Computed values

crystal	space group	functional	remark	result
CdHg3Sn4S4	Cm, No. 8	PBEsol	-	bulk modulus 29 GPa
Ta2W3Mo4	P-3m1, No. 164	MACE-MPA-0 (machine-learned potential)	-	lowest optical-branch frequency at the BZ center (negative for an imaginary mode) 115.2 cm⁻¹
La5YSc2O12	P1	LDA	doubtful	harmonic average of the effective mass of holes over crystal directions 3.196 mₑ
Ta4Rh4Ga2BiSb	I-4, No. 82	r2SCAN+rVV10	doubtful	conduction-band effective mass 0.30 mₑ